DFT results

HSE06 run on 4H-SiC (P6₃mc), pair made of interstitial F and S substituting for C (Fᵢ–S_C), 4H polytype, charge 0, spin 1/2, on the hexagonal site of C, about Cs symmetry, nucleus: S with 4 Si at 2.16 to 2.25 Å and 1 F at 2.26 Å, part of the defect, 2.16 Å from the atom with the most spin (remark: probably depends on the cell's size; the isotropic part lacks core polarization) finished: ³³S principal hyperfine coupling constant of smallest magnitude = 50.7 MHz, intermediate-magnitude principal value of the ³³S hyperfine tensor = 51.8 MHz, largest-magnitude principal component of A(³³S) = 57.3 MHz
HSE06 run on Ge-I, pair made of S at a substitutional site and B at a substitutional site (S_Ge–B_Ge), at the measured lattice, charge 0, spin 1/2, about Cs symmetry, nucleus: S with 1 B at 2.01 Å and 2 Ge at 2.46 Å, part of the defect, 2.96 Å from the atom with the most spin (remark: the isotropic part lacks core polarization) finished: ³³S principal hyperfine coupling constant of smallest magnitude = 97.5 MHz, intermediate-magnitude principal value of the ³³S hyperfine tensor = 98.5 MHz, largest-magnitude principal component of A(³³S) = 126 MHz